First-principles data

formula & functional & d$_{TS}$(Ni-P), breaking bond [Å] & modulus of the imaginary harmonic frequency of the transition structure on a rigid slab [1/cm] & Q$_{ads}$^TS (Bader, net) [e] & ZPE correction to the forward barrier [eV] \\
\hline
the reaction Ni(PF3)* → Ni* + PF3* on Si-terminated NiSi2(111) & rev-vdW-DF2 & 3.63 & 28 & -0.33 & -0.04 \\